DFT results

GaInAsP [R3m, #160] by r2SCAN+rVV10 -> modulus of rigidity 38 GPa, Young's modulus E 98 GPa
Al2Se2S [Imm2, #44] by r2SCAN+rVV10 -> modulus of rigidity 23 GPa, Young's modulus E 58 GPa
thiospinel Co2NiS4 by r²SCAN -> modulus of rigidity 60 GPa, Young's modulus E 158 GPa
TaCoNi2 [Amm2] by r²SCAN -> modulus of rigidity 110 GPa, Young's modulus E 284 GPa
BiZr5 [P-62m, #189] by r²SCAN -> modulus of rigidity 26 GPa, Young's modulus E 72 GPa
ScThGe4 [Amm2, #38] by r²SCAN -> modulus of rigidity 58 GPa, Young's modulus E 144 GPa
Zn7La8C8Sb [Cm, #8] by r²SCAN -> modulus of rigidity 26 GPa, Young's modulus E 70 GPa
Sc4Sb3S [Cmmm] by PBEsol -> modulus of rigidity 44 GPa, Young's modulus E 112 GPa
Zr3Ge [P4_2/n, #86] by r²SCAN -> modulus of rigidity 57 GPa, Young's modulus E 147 GPa
GaCu6O8 [Fm-3m, #225] by r²SCAN -> modulus of rigidity 27 GPa, Young's modulus E 77 GPa
Hf2SrN3 [P-3m1, #164] by r²SCAN -> modulus of rigidity 142 GPa, Young's modulus E 343 GPa
InAsSe [C2/m, #12] by r2SCAN+rVV10 -> modulus of rigidity 15 GPa, Young's modulus E 39 GPa